| Crystal | Space group | Functional | Shear modulus [GPa] | E [GPa] | lab value |
|---|---|---|---|---|---|
| TiGdNaO₄ | Pbcm | DFT-r2SCAN | 53 | 139 | - |
| ScFeLi₂Si₄O₁₂ | C2 | r²SCAN+U | 66 | 166 | - |
| Ga₂Ca₂SeS₄ | P3̄m1 | r²SCAN+rVV10 | 23 | 58 | - |
| Al₂Ni₆B | Fm3̄m | DFT-r2SCAN | 66 | 178 | - |
| AlCo₆Fe₅ | P3̄m1 | DFT-r2SCAN | 123 | 305 | - |
| In₃La | Pm3̄m | DFT-r2SCAN | 30 | 76 | - |
| B2 ScAl | Pm-3m | r²SCAN+rVV10 | 48 | 121 | - |
| Sn₃Co₂Fe | Pmma | DFT-r2SCAN | 53 | 135 | - |
| Sn₄KSe₈ | R3̄m | DFT-r2SCAN | 10 | 25 | - |
| TbBaSb | I4/mmm | DFT-r2SCAN | 19 | 48 | - |
| Al₅Si | Cmmm | DFT-r2SCAN | 32 | 86 | - |
| Fe₂Ba₂As₄O₁₁ | I4/mcm | r²SCAN+U | 35 | 88 | - |
| Nb5S4 | I4/m | DFT-r2SCAN | 65 | 168 | - |
| calcio-olivine (Ca₂SiO₄) | - | r²SCAN+rVV10 | 53 | 136 | Ca2SiO4 (phase not stated): Young's modulus 140 GPa |
| Ca2GeO4 | P21/c | DFT-r2SCAN | 46 | 119 | - |
| V₃Ta | Fm3̄m | DFT-r2SCAN | 61 | 161 | - |
| Au₅Cu₄ | I4/mmm | DFT-r2SCAN | 29 | 81 | - |
| ordered AgIn₀.₅Al₀.₅O₂ | P3̄m1 | DFT-r2SCAN | 39 | 107 | - |
| SnZn₈Au₆ | R3̄ | DFT-r2SCAN | 24 | 66 | - |
| Co₂Zr₆N | C2/m | DFT-r2SCAN | 49 | 130 | - |
| Ce2FeRu3 | R-3m | DFT-r2SCAN | 34 | 94 | - |
| Sc₄S₃ | Pm3̄m | DFT-r2SCAN | 56 | 142 | - |
| MoAg₂O₄ | Fd3̄m | r²SCAN+rVV10 | 13 | 38 | - |
| Sn₃Rh₄As | Pm | DFT-r2SCAN | 47 | 127 | - |